Calculated properties

- cesium manganese bromide Cs$_{2}$MnBr$_{6}$ in Fm-3m, cubic: r2SCAN+rVV10 (remark: doubtful) harmonic mean of the directional hole effective masses 1.575 m0
- Cd2 Mg1 S1 Te2 in P3m1, trigonal: WC harmonic mean of the directional hole effective masses 0.216 m0
- SrLaNSe in Pca21: r2SCAN (remark: doubtful) harmonic mean of the directional hole effective masses 1.397 m0
- indium rhodium bromide InRhBr$_{6}$ in C2, monoclinic, 2D slab, number of layers: 2: HSE06+D3 (remark: doubtful) harmonic mean of the directional hole effective masses 3.892 m0
- Ca1 Mg1 P2 Se6 in R3, rhombohedral, 2D slab, number of layers: 2: MGGAC harmonic mean of the directional hole effective masses 0.981 m0
- Ag2 Mg1 Se3 Sn1 Te1 in Cm, monoclinic: r2SCAN harmonic mean of the directional hole effective masses 0.209 m0, ΔH$_{mix}$ relative to MgAg$_{2}$SnTe$_{4}$ (I-42m) and MgAg$_{2}$SnSe$_{4}$ (I-42m) 6.141 meV atom⁻¹
- I2 Mg2 Se1 in R-3m, rhombohedral: LDA harmonic mean of the directional hole effective masses 0.562 m0
- Sc3BiS6 in P21/m: TM harmonic mean of the directional hole effective masses 0.728 m0
- C1 F1 N1 Se1 Sn1 in Pnma, orthorhombic: rev-vdW-DF2 (remark: doubtful) harmonic mean of the directional hole effective masses 1.093 m0
- post-perovskite calcium stannate: r2SCAN (remark: doubtful) harmonic mean of the directional hole effective masses 1.368 m0
- ordered Ba$_{0.75}$Sr$_{0.25}$Po in Pm-3m, cubic: PBEsol+D3 harmonic mean of the directional hole effective masses 0.250 m0, polycrystalline shear modulus in the Voigt-Reuss-Hill approximation 18.19 GPa, VRH-averaged elastic modulus E 46.22 GPa, maximum zone-centre vibrational frequency of the computational cell 109.4 1/cm, ΔH$_{mix}$ relative to BaPo (Fm-3m) and SrPo (Fm-3m) 15.05 meV atom⁻¹, Poisson's ratio (Hill) 0.270
- rhombohedral perovskite potassium niobate: r2SCAN (remark: doubtful) harmonic mean of the directional hole effective masses 1.688 m0
- magnesium aluminum gallium sulfide Mg$_{2}$AlGaS$_{5}$ in C2/m, monoclinic: rev-vdW-DF2 harmonic mean of the directional hole effective masses 0.814 m0, ΔH$_{mix}$ relative to Mg$_{2}$Ga$_{2}$S$_{5}$ (P-3m1) and Mg$_{2}$Al$_{2}$S$_{5}$ (P-3m1) 0.363 meV atom⁻¹
- Ge1 S2 Se2 Sn1 in P1, triclinic: rev-vdW-DF2 harmonic mean of the directional hole effective masses 0.467 m0, ΔH$_{mix}$ relative to GeSeS (Pc) and SnSeS (Pc) 0.893 meV atom⁻¹
- Br6 Cs1 I3 Rb2 in C2/m, monoclinic: PBEsol+D3(BJ) (remark: doubtful) harmonic mean of the directional hole effective masses 1.316 m0
- francium thallium aluminum fluoride Fr$_{2}$TlAlF$_{6}$ in Fm-3m, cubic: r2SCAN (remark: doubtful) harmonic mean of the directional hole effective masses 3.929 m0
- Ca5 Mg1 S2 Te4 in C2/m, monoclinic: r2SCAN harmonic mean of the directional hole effective masses 0.387 m0
- Ba3SrCa2O6 in P-62m: PBEsol harmonic mean of the directional hole effective masses 0.899 m0, ΔH$_{mix}$ relative to BaSrO$_{2}$ (P-6m2) and BaCaO$_{2}$ (P-6m2) 2.974 meV atom⁻¹
- sodium hexachlorozirconate in R-3, rhombohedral, 2D slab, 1-layer: HSE06+D3(BJ) (remark: doubtful) harmonic mean of the directional hole effective masses 5.742 m0
- half-Heusler TiIrAs: r2SCAN-L harmonic mean of the directional hole effective masses 0.403 m0
- Br4 Cl2 Rb2 Te1 in I4/m, tetragonal: r2SCAN+D4 (remark: doubtful) harmonic mean of the directional hole effective masses 1.322 m0
- Ac1 Br1 F1 I1 in R3m, rhombohedral, 2D slab, number of layers: 2: LDA (VWN) harmonic mean of the directional hole effective masses 0.684 m0
- cesium potassium vanadium nitride Cs$_{3}$KV$_{4}$N$_{8}$ in P-4m2, tetragonal: OFR2 (remark: doubtful) harmonic mean of the directional hole effective masses 0.275 m0
- strontium calcium bismuth sulfide Sr$_{2}$Ca$_{2}$Bi$_{2}$S in I4/mmm, tetragonal: r2SCAN harmonic mean of the directional hole effective masses 0.281 m0